Calculated properties

r2SCAN meta-GGA run on La2UN4 [Pbam] finished: bulk modulus divided by modulus of rigidity = 2.41, speed of longitudinal sound waves = 5.33 km s⁻¹, transverse acoustic velocity = 2.75 km s⁻¹, mean acoustic wave velocity = 3.08 km s⁻¹, Debye temperature T_D = 363 K, κ_ph,min = 0.94 W/mK